Computed values

* Fe3PtPd2 [Pmmm], (110) surface, 8.7 Å film: EAM (force field) surface energy γ 1.84 J/m2
* epsilon carbide (Fe3C), neutral point defect V_{Fe}, C-rich environment, 24 atoms per supercell: HSE06 (remark: doubtful: it includes the strain energy of another functional's geometry) energy of formation 1.71 eV
* Zr-Ti-Cu compound ZrTiCu [I4mm, no. 107]: HSE06 D(E) averaged from about 0.2 eV below to about 0.2 eV above EF 0.443 states/eV per atom, Fermi-surface average of vF 3.955 10⁵ m/s
* Mo-Co-Al compound MoCo3Al2 [P4/mmm, no. 123], (110) surface plane, 7.7-Å-thick slab: r2SCAN-L D(E) averaged from about 0.2 eV below to about 0.2 eV above EF 0.843 states/eV per atom
* Ta-Co compound TaCo3 [I4/mmm, no. 139], point defect Pd_{Co} (site 3 of 3), site fraction 1/24: optPBE-vdW (remark: doubtful: the cells may be in different spin or electronic states, so their differences needn't come from the stated change) D(E) averaged from about 0.4 eV below to about 0.4 eV above EF 1.177 states/eV per atom, M_tot per cell 11.4 μB
* yttrium scandium aluminum carbide (YSc2AlC) [P4/mmm, no. 123], point defect Lu_{Y}, site fraction 1/8: r2SCAN+SOC (remark: doubtful: the average over energy may be far from the value at the Fermi level itself, and can even change the other way) D(E) averaged from about 0.4 eV below to about 0.4 eV above EF 0.292 states/eV per atom
* titanium chromium arsenide (TiCrAs) [P-62m, no. 189], neutral point defect Cr_{As} (next to 3 Cr and 6 Ti), 27-atom supercell, referenced to the pure elements: PBEsol energy of formation 3.30 eV
* AlGaGeO5 [Cmc21, no. 36]: MACE-MPA-0+D3(BJ) (machine-learned potential) B0 188 GPa